## low-density a-InGaZnO₄ (ρ = 5.53 g/cm³), Ga atom (neighbours O at 1.79, 1.85, 1.86 and 1.88 Å; nearest metal Ga at 2.99 Å; 2.33 Å from the defect) at interstitial H (charge +1; as a hydroxyl; nearest metals Ga at 2.3 Å, Zn at 2.6 Å, Zn at 2.7 Å, Ga at 2.9 Å and In at 3.1 Å)
r2SCAN ΔSCF results
remark: not checked against measurements; a learned potential made the glass; without the cell's charged background, about 0.2 eV higher per unit of positive charge
core-level Ga 2p binding-energy shift (relative to its element's mean in the defect-free film): 0.62 eV